Calculated properties

Crystal; Space group; Theory; Enthalpy of formation [eV atom⁻¹]
beryllium indium telluride BeIn2Te4; I-4, no. 82; r2SCAN+rVV10; -0.4
Y3C; R-3m; r2SCAN+D4; -0.3
lithium titanium vanadium oxide Li3Ti2V3O10; P-1, no. 2; r2SCAN+U; -2.7
lithium nickel chromium oxide Li3Ni4CrO8; C2/m, no. 12; r2SCAN; -1.7
gold scandium oxide AuScO2; P63/mmc, no. 194; HSE06; -2.3
TaZn3; Pm-3m; r2SCAN; -0.1
ScTi2Ir2; I4/mmm; r2SCAN; -0.8
MnCo5Ga2; P4/mmm; r2SCAN; -0.2
bismuth molybdenum oxide Bi2MoO6; Aea2, no. 41; HSE06; -1.5
calcium indium oxide CaIn5O8; F-43m, no. 216; r2SCAN; -2.0
AgCs3Eu4Mo8O32; C2, no. 5; r2SCAN; -2.4
SbTe2Y3; Immm, no. 71; r2SCAN+rVV10; -1.5
nickel zirconium germanide Ni2ZrGe; P21/c, no. 14; r2SCAN; -0.6
chalcopyrite AlCuS2; -; HSE06+D3; -1.0
TiMoN2; P63/mmc; r2SCAN; -1.1
SrAl3; P63/mmc; r2SCAN; -0.2
SrMgAu; Pnma; r2SCAN; -0.6
BrCuO2Sr2; R-3m, no. 166; r2SCAN+rVV10; -2.3
intermetallic TiNb4Mo3; R-3m, no. 166; r2SCAN; -0.1
barium gallium oxide Ba3Ga2O6; Ccce, no. 68; r2SCAN; -2.6
intermetallic Gd3In; Pm-3m, no. 221; r2SCAN; -0.4
As2Ge3Se6; R-3m, no. 166; vdW-DF-cx; -0.2
intermetallic TaPdPt2; Pmmn, no. 59; LDA; -0.7
As2GeK2; Ibam, no. 72; r2SCAN+rVV10; -0.5